First-principles data

Crystal & Symmetry & Case & Theory & Remark & Result \\
\hline
vanadium on Zr's site in free-standing monolayer ZrNCl (β) & - & - & DFT-HSE06 & such sites, shapes and spins missed their lab check & total spin magnetization for charge state +1 0.0 Bohr magnetons; d$_{NN}$(V–N), q = +1 1.77 angstrom; q$_{Bader}$(V), charge state +1 2.04 e; total spin magnetization for charge state 0 1 Bohr magnetons; d$_{NN}$(V–N), q = 0 1.84 angstrom; q$_{Bader}$(V), charge state 0 1.95 e \\
Al diffusion along the Σ3 (112)[1-10] symmetric tilt grain boundary in fcc Cu & - & - & DFT-PBEsol & the same calculation in r2SCAN missed its lab check & diffusion barrier of the Al_CuV_Cu pair along [1-10] 0.49 eV; diffusion barrier of the Al_CuV_Cu pair along [11-1] 0.77 eV; diffusion barrier of the Al interstitial or interstitialcy along [1-10] 0.61 eV; diffusion barrier of the Al interstitial or interstitialcy along [11-1] 0.63 eV \\
amorphous oxide of Ga and Zn in the atomic ratio 2:1 & - & Zn atom (bonded to 4 O; 3.28 Å from the defect) at an O vacancy (charge +2; the missing O was bonded to 2 Ga and 1 Zn; nearest metals Zn at 1.8 Å, Ga at 2.1 Å, Ga at 2.6 Å, Zn at 3.0 Å and Ga at 3.3 Å) & HSE06 on r2SCAN geometries & such values missed their lab check; a learned potential made the glass & ⁶⁷Zn quadrupolar coupling constant C_Q 9.4 MHz \\
transition state 1 of the AlCl₂(H₂O)-SbH₂ + OH⁻ reaction in water (Al–Sb scission, cluster model of AlSb) & - & 3 further explicit waters, etchant at 1 mol/L, hydrolysis; at this point: Al-Sb breaks & ωB97M-V/SMD//B3LYP-D4 & - & Wiberg bond order between the central Al and the leaving Sb 0.28; IAO net charge q(Al) of the central atom 1.14 e; leaving Sb atom charge (IAO) -0.49 e \\
surface formed by adsorbing 2.2 HCl per nm² on hydroxylated MgO(111) with 13.1 bridging OH groups per nm² & - & 0.92 nm² surface cell & RPBE//r2SCAN+rVV10 & - & change in vacuum level on surface modification, aligned to the potential in the slab interior 2.58 eV \\
amorphous In-Ga-Zn oxide (In:Ga:Zn = 2:3:1) & - & metal atom (of those within 4 Å) whose 1s level changes most at an O vacancy (charge +2) & HSE06 on r2SCAN geometries & such values missed their lab check, which had only other elements; a learned potential made the glass; some sites include a lasting rearrangement of the glass & unsigned ¹¹⁵In QCC (C_Q), avg. of 14 In sites 302 MHz; minimum magnitude of the ¹¹⁵In quadrupolar coupling constant C_Q over 14 In sites 190 MHz; ¹¹⁵In nuclear quadrupole coupling constant C_Q (absolute value, maximum over 14 indium sites) 700 MHz; SD (1σ) of abs(C_Q) for ¹¹⁵In over 14 In sites 125 MHz; mean abs(C_Q) of ¹¹⁵In bonded to 4 O (4 sites) 386 MHz; mean abs(C_Q) of ¹¹⁵In bonded to 5 O (9 sites) 262 MHz \\
ferroelectric orthorhombic hafnium oxide & - & C replacing O paired with Ti replacing Hf ($\mathrm{C_{O}}$–$\mathrm{Ti_{Hf}}$), charge +1, spin 1/2, on the O site with 3 Hf at a mean 2.10 Å, about C1 symmetry, nucleus: Hf with 7 O at 2.09 to 2.27 Å, 3.11 Å from the atom with the most spin & r2SCAN on HSE06 geometries & this charge is never the stable one; the electron may be partly the host's own & net spin within the atom's Voronoi cell 0.010 electrons \\
boron nitride & F-43m & interstitial Al ($\mathrm{Al_{i}}$), at the global minimum of its migration energy profile & DFT-PBEsol & not checked against measurements & minimum principal component of the elastic dipole tensor, charge state +3, Fermi level at the valence band maximum (positive for expansion) 36.1 eV; elastic dipole tensor, middle principal component, q = +3, E$_{F}$ at VBM, positive if the defect expands the lattice 40.9 eV; P$_{1}$ in the +3 charge state for E$_{F}$ = E$_{v}$ (elastic dipole principal values ordered P$_{1}$ ≥ P$_{2}$ ≥ P$_{3}$, positive for dilatation of the crystal) 40.9 eV \\
single N atom adsorbed on Mo(110) with 1.7 preadsorbed C6H5CH2CH3 per nm² & - & 1.75 nm² cell, PhEt: ethylbenzene & rev-vdW-DF2 & the search may have missed a lower arrangement of the layer & minimum adsorbate–surface N–Mo distance 1.97 angstrom \\
hydroxylated anatase TiO$_{2}$ (001) facet with 4.7 singly coordinated OH groups per nm² & - & C atom (bonded to 2 H, N and C; one of 3 alike) of intact adsorbed NEt3, surface concentration Γ = 0.78 nm⁻² & r2SCAN on r2SCAN+rVV10 geometries & the real surface's full reconstruction is left out; at best metastable, as a reacted form is lower & C Bader charge (ground state) 0.27 e; final-state partial charge on C from Bader analysis, including the charge of the core hole -0.77 e; extra electrons in the adsorbate's Bader volumes with the core hole relative to the ground state (overestimate of charge transfer) 0.13 \\
(0001) surface of β-Si$_{3}$N$_{4}$ with 6.0 NH$_{2}$ nm⁻² and 6.0 NH nm⁻² & - & etch step (*N)2(*NH)Si(NH2) + HBr(g) → (*N)2(*NH)SiBr + NH3(g) (HBr replacing NH2), 1.50 nm² surface cell & transition-state theory on rev-vdW-DF2//r2SCAN+rVV10 & r2SCAN+rVV10 missed its lab check on barriers; a higher saddle may lie on the way; the saddle covers only a later part of the step & log10 of the kinetic constant in s⁻¹ for the adsorbed molecule passing over the barrier at 25 °C -17.3; log10 of the kinetic constant in s⁻¹ for the adsorbed molecule passing over the barrier at 250 °C -4.2; log10 of the kinetic constant in s⁻¹ for the adsorbed molecule passing over the barrier at 600 °C 2.8 \\
the reaction Ti(CH3)2Cp2(g) + 2 SiH3N(CH3)2(g) → TiSi2(s) + 2 CpH(g) + 2 CH3NCH2(g) + 1/2 C2H4(g) + 3 H2(g) + CH4(g) & - & - & ωB97M(2) with measured sublimation enthalpies and rev-vdW-DF2's formation energy of the solid & the same calculation in ωB97M-V missed its lab check & ΔH$_{r}$ at 298 K 2.49 eV \\
Cl adatom on Pt-precovered (7.6 per nm²), Si-terminated PtSi(011) (axes b < a < c) & - & surface cell area 1.58 nm² & r2SCAN+rVV10//rev-vdW-DF2 & the same calculation in rev-vdW-DF2 missed its lab check on clean surfaces; the surface itself rearranges; the layer has a lower arrangement that the search missed & chemisorption or physisorption energy (negative if bound) -3.56 eV; adsorption energy relative to that on the clean surface (positive = destabilized) 0.44 eV \\
zero-bias junction of FE ZrO$_{2}$(001) (Pca2_1) with Ti-terminated TiN(111) on both sides & - & monodomain film 10 cation layers thick, rock-salt TiN strained into registry with it, atomically sharp interfaces, cubic fluorite taken as zero polarization, layer count starting next to the electrode that P points away from & r2SCAN+rVV10 & not checked against measurements & mean Bader charge per cation in cation plane 1 2.21 e; mean Bader charge per cation in cation plane 2 2.67 e; mean Bader charge per cation in cation plane 3 2.68 e; mean Bader charge per cation in cation plane 4 2.68 e; mean Bader charge per cation in cation plane 5 2.68 e; mean Bader charge per cation in cation plane 6 2.68 e \\
tungsten carbide & P-6m2 & freestanding (0001) thin film (t = 1.28 nm), thickness 9 atomic layers, two W-terminated surfaces, plus an ordered top-side O adlayer, areal density 6.8 at./nm², T = 300 K, I ∥ [11-20] & PBEsol + non-self-consistent spin-orbit coupling on rescaled r2SCAN geometries & not checked against measurements & ballistic conductance per unit width for a Fermi level shift of -0.2 eV 6.16 G₀/nm; ballistic conductance per unit width for a Fermi level shift of -0.1 eV 6.20 G₀/nm; ballistic conductance per unit width for a Fermi level shift of +0.1 eV 5.68 G₀/nm; ballistic conductance per unit width for a Fermi level shift of +0.2 eV 5.92 G₀/nm \\
diamond (carbon) & - & Zn substitutional ($\mathrm{Zn_{C}}$), charge 0, spin 1, about C2v symmetry, nucleus: C with 4 C at 1.53 to 1.55 Å, 2.34 Å from the atom with the most spin, mean of 6 alike & PBEsol on HSE06 geometries & - & ¹³C isotropic hyperfine parameter a$_{iso}$ 11.2 MHz; dipolar ¹³C hyperfine coupling constant T (A∥ = a$_{iso}$ + 2T) 2.49 MHz; net spin within the atom's Voronoi cell 0.037 electrons \\
amorphous-phase CaMgSi$_{2}$O$_{6}$ & - & reaction Si-O + NH3 → Si-NH2 + H-O of one molecule with one Si-O bond, at a representative 1.68 Å Si–O bond, with the attacked Si coordinated by 4 O, and the leaving O by 2 Si and 1 Mg at 96° and 126° to that bond & rev-vdW-DF2 on r2SCAN+rVV10 geometries & the same calculation in r2SCAN+rVV10 missed its lab check on reaction energies; a learned potential made the glass; other bonds change too; the search is unsure in glasses with a metal; includes a lasting rearrangement of the glass & energy of the product minus that of the free molecule plus the empty glass 1.20 eV \\
bare monoclinic-phase ZrO$_{2}$ (-111) substrate & - & Cl atom (in Cl2P; bonded to P, and to Zr of the surface; one of 2 alike) of reacted PCl3 (split into Cl2P (on O and Zr) and Cl (on Zr)), surface concentration Γ = 0.75 nm⁻² & r2SCAN+rVV10 & other products may be lower & Cl–P bond length 2.18 angstrom; bond length between adsorbate Cl and surface Zr 2.88 angstrom; height h above the top non-H atom of the adsorbate-free slab 1.6 angstrom \\
fluorine-passivated wurtzite ZnO(10-10) with 11.9 fluorine atoms per nm² & - & ligand transfer F* + CH3COOH → CH3COO* + HF, which hands CH3COO to a top Zn atom (originally bonded to 4 F and 1 O), 1.34 nm² surface cell & HSE06-D3(BJ)//r2SCAN+rVV10 & not checked against measurements; the surface is metastable, as it has a lower form & pre-reaction adsorption energy, negative for a bound state -1.10 eV; ΔE$_{rxn}$ (separated reactants → separated products) -0.26 eV; energy of the adsorbed product state with respect to the separated reactants -0.69 eV; ΔE$_{des}$ of the gaseous product 0.43 eV; reaction energy from the separated reactants to the separated products, in the surface's lowest form found -0.38 eV \\
amorphous oxide with a metal composition of In:Ga:Zn = 3:1:1 & - & In atom (neighbours O at 2.09, 2.10, 2.28 and 2.29 Å; H at 1.91 Å; nearest metal Ga at 3.19 Å; 1.91 Å from the defect) at an O vacancy holding one H (charge +1; as H on metal; the missing O was bonded to 4 In; nearest metals In at 2.1 Å, In at 2.2 Å, In at 2.6 Å, In at 2.6 Å and In at 3.7 Å) & HSE06 on r2SCAN geometries & such values missed their lab check, which had only other elements; a learned potential made the glass & nuclear quadrupole interaction constant C_Q(¹¹⁵In) -298 MHz; EFG asymmetry parameter η 0.74 \\
individual Hf adatom at the Ir(111) B-step with triangular microfacets & - & - & transition-state theory on PBEsol with r2SCAN+rVV10's prefactor & the same calculation in r2SCAN+rVV10 missed its lab check on barriers; the prefactor is assumed, and may be tenfold off & step-down rate per path via exchange with a step-edge atom at 25 °C 0.41 s⁻¹; step-down rate per path via exchange with a step-edge atom at 100 °C 150 s⁻¹; step-down rate per path via exchange with a step-edge atom at 250 °C 120000 s⁻¹; step-down rate per path via exchange with a step-edge atom at 400 °C 4.9e+06 s⁻¹ \\
silver & Fm-3m & La solute atom at an Ag lattice site, coherent TB on (111), & r2SCAN (VASP) & this method missed its lab check & Δγ per 1% of sites (dilute random solution estimate) -1.1 mJ/m² \\
P at the bcc W Σ5 (310)[001] symmetric tilt GB & - & 1 solute atom per 0.79 nm² & DFT-PBEsol & the same calculation in r2SCAN missed its lab check & solute binding energy at the most stable site relative to a substitutional site in bulk W, negative if bound -2.54 eV \\
Ge at the Rh(111)/TiN(111) coincidence interface with Ti-terminated TiN & - & A = 1.00 nm² per solute, coincidence lattice of 16:13 surface meshes, azimuthal rotation 13.9°, TiN strained by -0.4% and -0.4% & DFT-r2SCAN & this method missed its lab check; an idealized interface, with no sites tried inside the TiN; the conductor would break within itself first & free-surface minus interface segregation energy per solute atom (Rice-Wang, negative = embrittling), with the solute on the TiN fracture surface 0.08 eV; solute-induced change in the work of separation per unit area, with the solute left on the TiN fracture surface 0.01 J/m² \\